Formula  Space group  Case  Method  Result  observed
TaWB  Cmcm  (041) surface  r2SCAN  surface energy σ 3.7 J/m²  -
TlRe₃Se₄Cl₂  #2  -  r2SCAN+rVV10  magnetic moment per atom 0.0 Bohr magnetons per atom  -
Ta₂Cu (211) surface  #140  -  the study of adsorption in HSE06 (starting from r2SCAN's structures)  E_ads(O) from HSE06 -2.741 eV  -
Ba₃Hf₂O₇  #139  -  r2SCAN+rVV10  DOS effective mass of electrons mde 1.43 mₑ; hole density-of-states effective mass 7.06 mₑ; minimum CB to CB+1 separation ΔE_min around the CBM 0.00 eV; lightest principal electron mass 0.74 mₑ; electron effective mass in the heaviest direction 1.94 mₑ; splitting between the spin-up and spin-down conduction band minima 0.00 eV  -
1T-HfS₂  #164  -  optB86b-vdW  magnetic moment per atom 0.0 Bohr magnetons per atom  -
Sc₂InS  #194  face: (0 0 1)  r2SCAN  (001) surface energy (lowest-energy termination) 1.25 J/m²; work function of the most stable (001) termination 4.06 eV  -
bcc Co (321) surface  -  -  RPBE  surface energy σ 2.0 J/m²  Co (Fm-3m): mean surface energy = 2.282 J/m² (high temperature, near melting point)
Sc2Hf3N4  C2/m  -  r2SCAN  volume 13 A^3/atom  -
PrPtSi (110) surface  #109  -  r2SCAN  WF 3.7 eV  -
Pd₅Si  #12  fluorine at an interstitial site (Fᵢ)  r2SCAN  binding energy for single-F insertion 0.74 eV; partial atomic volume of a single added F atom 15.6 Å^3; change in total magnetic moment of the cell on adding one F atom 0.00 μ_B  -
Ca₂ZnN₂  #139  -  r2SCAN+rVV10  elongation of the equilibrium crystal habit 1.31; flatness of the Wulff polyhedron 1; dominant facet family's share of the equilibrium crystal shape (ECS) area 64 %; Wulff-averaged surface energy 0.92 J/m²; energy of formation for a particle 5 nanometres in size -0.778 eV atom⁻¹; sphericity of the Wulff shape 0.82  -
Mg2Pd5Cd  Pbam  -  r2SCAN  bulk modulus 129 GPa  -
LuAl7Si16O40(O2)4  P1  -  r2SCAN+rVV10  volume 12 A^3/atom  -
PbGe₂O₆  #136  -  HSE06  computed smallest valence-to-conduction band separation at the same k-point 1.86 eV  -
In₃Mo₁₅S₁₉  #11  -  r2SCAN  enthalpy of formation -0.8 eV atom⁻¹  -
A15 Mo₃Ga  #223  -  r2SCAN  ρ 9.86 g cm⁻³; formation energy ΔEcp relative to the most competing phases -118 meV per atom; cohesive energy Ec 5.12 eV atom⁻¹; density of states at the Fermi level 0.44 per eV per atom  -
LaSe₂  #14  -  r2SCAN+rVV10  magnetic moment per atom 0.0 Bohr magnetons per atom  -
Ga₂₆SbN₂₇  #225  -  r2SCANh  magnetic moment per atom 0.0 Bohr magnetons per atom  -
Sn₁₅RuTe₁₆  #160  -  r2SCAN+rVV10  computed E_gap 0.0 eV  -
C15 HfMo₂  -  -  r2SCAN  computed E_gap 0.0 eV  HfMo2 (Laves): band gap = 0 eV (a metal, no gap)
Er₂Os (001) surface  #62  -  r2SCAN  surface energy σ 1.2 J/m²  -
ordered In₀.₂₅Al₀.₇₅N  #8  -  G0W0 from r2SCAN (with r2SCAN's spin-orbit coupling added)  computed G0W0+SOC direct band gap 3.95 eV; computed direct QP gap minus fundamental QP gap (G_0W_0, SOC included) 0.00 eV  -
Ga₂AlSb₃  #119  -  HSE06  computed E_gap 1.1 eV  -
Ba₃Ga₃N₅  #15  -  r2SCAN+rVV10  enthalpy of formation -0.8 eV atom⁻¹  -